{"formula": "Sc2SeSBr2", "sg": "Pmm2", "xc": "r2SCAN+rVV10", "calculated electronic band gap [eV]": 1.92}
{"formula": "C14H14N2NiO5S2", "sg": "P-1", "xc": "r2SCAN+rVV10", "cell volume per atom [Å3/atom]": 10.0}
{"formula": "LiCuNb2O6", "sg": "R3", "xc": "r2SCAN", "distance between the nearest niobium and oxygen atoms [Å]": 1.88, "distance between the nearest copper and oxygen atoms [Å]": 1.98, "distance between the nearest lithium and oxygen atoms [Å]": 2.04}
{"formula": "CsTlCaF6", "sg": "Imma", "xc": "r2SCAN", "distance between the nearest thallium and fluorine atoms [Å]": 2.14, "distance between the nearest calcium and fluorine atoms [Å]": 2.19, "distance between the nearest cesium and fluorine atoms [Å]": 2.95}
{"formula": "ZrCuAl5", "sg": "P4/mmm", "xc": "r2SCAN", "bulk modulus B [GPa]": 103}
{"formula": "LiAlGe", "sg": "F-43m", "xc": "r2SCAN shifted to the HSE06 gap", "n∞": 3.62, "ε_inf": 13.1, "real refractive index (589 nm)": 4.57, "direct absorption edge (α = 1 μm⁻¹) [eV]": 2.20, "calculated absorption onset relative to the band gap [eV]": 1.78, "direct absorption edge (α = 10 μm⁻¹) [eV]": 2.38}
{"formula": "Rh5Be6Zn", "sg": "Immm", "xc": "r2SCAN", "rhodium 4d density of states at the Fermi energy per eV per rhodium atom": 0.33, "zinc 3d density of states at the Fermi energy per eV per zinc atom": 0.013}
{"formula": "Ta2MoAu", "sg": "P4/mmm", "xc": "r2SCAN", "bulk modulus B [GPa]": 222}
{"formula": "C12H11N5O2S", "sg": "Pc", "xc": "r2SCAN+rVV10", "me* (3° from [100]) [m0]": 4.2, "me* at 3° from the ab-plane normal [m0]": 7.1}
{"formula": "Y6BiSb2Te3", "sg": "C2/m", "xc": "r2SCAN+rVV10", "width of the hyperbolic frequency range [eV]": 0.00, "mean interband ε″ (800–2500 nm)": 2.0}
{"formula": "Sc6CrRu5", "sg": "Cmmm", "xc": "r2SCAN", "heat of formation [eV atom⁻¹]": -0.50}
{"formula": "RbBi4S6", "sg": "Cmcm", "xc": "r2SCAN+rVV10", "DOS at EF [per eV per atom]": 0.16}
{"formula": "Ni6SiS2", "sg": "I4mm", "xc": "r2SCAN", "Drude plasma frequency [eV]": 2.15, "RMS Fermi velocity [×10⁵ m/s]": 2.20, "ρ0 × λ [×10⁻¹⁶ Ω m²]": 26.2, "min. plasma freq. [eV]": 0.86, "largest principal plasma frequency [eV]": 2.56, "resistivity × MFP along the best axis [×10⁻¹⁶ Ω m²]": 18.6}
{"formula": "K3Cr(CN)6", "sg": "P21/c", "xc": "r2SCAN", "valence band edge splitting ΔEv between spin channels [eV]": 1.17, "absolute difference between majority- and minority-spin CBM energies [eV]": 2.09}
{"formula": "As2Te3O11", "sg": "P-1", "xc": "r2SCAN+rVV10", "slope of Eg versus pressure [meV/GPa]": -16.4, "calculated dE_g/d ln V [eV]": 0.51, "calculated derivative of the smallest direct gap with respect to ln V [eV]": 0.71, "bulk modulus [GPa]": 31.3}
{"formula": "Ti3CO2", "sg": "Fddd", "xc": "r2SCAN", "cell volume per atom [Å3/atom]": 9.9}
{"formula": "SrZrPd2Sb2", "sg": "P-3m1", "xc": "r2SCAN", "reflectance trough wavelength [nm]": 430, "reflectance at the dip [%]": 40}
{"formula": "Fe3N", "sg": "C2221", "xc": "r2SCAN", "spectral reflectance R(λ) at 450 nm [%]": 51, "spectral reflectance R(λ) at 550 nm [%]": 56, "spectral reflectance R(λ) at 633 nm [%]": 56, "spectral reflectance R(λ) at 650 nm [%]": 56}
{"formula": "Co3Ni5", "sg": "Pmm2", "xc": "r2SCAN", "Js [T]": 1.25, "spin polarisation at the Fermi level [%]": -76}
{"formula": "C9H18ClN", "sg": "P21", "xc": "r2SCAN+rVV10", "energy above the ground-state hull [meV atom⁻¹]": 127, "cohesive energy of the solid [eV atom⁻¹]": 4.23, "ρ [g/cm3]": 1.24}
{"formula": "Pd5InAl4", "sg": "P4/mmm", "xc": "r2SCAN", "imaginary part of the interband dielectric function at 3 eV": 9.1, "imaginary part of the interband dielectric function at 5 eV": 5.7}
{"formula": "TiMoRe", "sg": "Cmcm", "xc": "r2SCAN", "colour parameter L*": 80, "a* coordinate in CIELAB color space": 1, "colour coordinate b*": 1, "C* (CIELAB color)": 2}
{"formula": "BaMg2Pd", "sg": "Cmcm", "xc": "r2SCAN", "distance between the nearest magnesium and palladium atoms [Å]": 2.78, "distance between the nearest barium and palladium atoms [Å]": 3.24}
{"formula": "Y3RhPt2Al2Sn", "sg": "Amm2", "xc": "r2SCAN", "DOS at EF [per eV per atom]": 0.76}
{"formula": "La2YRh4Ga3", "sg": "P-4m2", "xc": "r2SCAN", "spectral reflectance R(λ) at 450 nm [%]": 50, "spectral reflectance R(λ) at 550 nm [%]": 53, "spectral reflectance R(λ) at 633 nm [%]": 50, "spectral reflectance R(λ) at 650 nm [%]": 48}
{"formula": "Sc5MgIn6", "sg": "Immm", "xc": "r2SCAN", "heat of formation [eV atom⁻¹]": -0.49}
{"formula": "RbCuBr6", "sg": "P-1", "xc": "HSE06", "calculated electronic band gap [eV]": 0.68}
{"formula": "Li2Ta4O11", "sg": "R-3c", "xc": "HSE06", "calculated electronic band gap [eV]": 5.02}
{"formula": "Na3TlCl6", "sg": "P-31c", "xc": "r2SCAN+rVV10", "distance between the nearest thallium and chlorine atoms [Å]": 2.60, "distance between the nearest sodium and chlorine atoms [Å]": 2.73}
{"formula": "Ca3Pd2Zn2P4", "sg": "P-3m1", "xc": "r2SCAN", "unscreened Drude plasma energy [eV]": 3.79, "smallest principal value of unscreened ħω_p [eV]": 0.35, "lowest volume plasmon energy Ep [eV]": 1.55, "above-plasmon transparency window width [eV]": 0.00, "solar absorptivity of the opaque material [%]": 60, "light transmittance τv of a 10 nm layer [%]": 52}
{"formula": "BaAu4In2Al", "sg": "R-3m", "xc": "r2SCAN", "barium 5d density of states at the Fermi energy per eV per barium atom": 0.51, "gold 5d density of states at the Fermi energy per eV per gold atom": 0.067, "indium 5s density of states at the Fermi energy per eV per indium atom": 0.097, "indium 5p density of states at the Fermi energy per eV per indium atom": 0.34, "aluminum 3p density of states at the Fermi energy per eV per aluminum atom": 0.29}
{"formula": "Na3MnIn3S8", "sg": "R-3m", "xc": "r2SCAN", "energy separation to the next valence band of the same spin [eV]": 0.00}